First-principles data

| Crystal | Space group | Case | Method | Remark | Result |
|---|---|---|---|---|---|
| rhombohedral Ge3 N8 Si3 | #146 | -3% uniaxial strain parallel to [0001] | HSE06 | - | calculated smallest valence-to-conduction band gap at the same k-point 4.844 eV; strain energy 14.38 meV/atom; longitudinal stress in uniaxial tension (+) or compression (−) -14.68 GPa |
| Pb3SnS2Se2 | Pmm2 | +1% uniaxial strain along [100] | vdW-DF-C09 | doubtful: the gap is so narrow that the bands may be crossed or inverted | calculated smallest valence-to-conduction band gap at the same k-point 0.066 eV |